{"formula": "HfO2 (polar orthorhombic Pca2₁) doped with K on 6.25% of the cation sublattice and charge-balanced by vacancies on 4.69% of O sites", "case": "cell and ions relaxed to zero stress, single Hf30K2O61 SQS cell", "xc": "r2SCAN+rVV10", "remark": "the polar phase is strongly distorted", "mean Z* of K [e]": 1.21, "mean Z* of Hf [e]": 5.12, "mean Z* of O [e]": -2.56}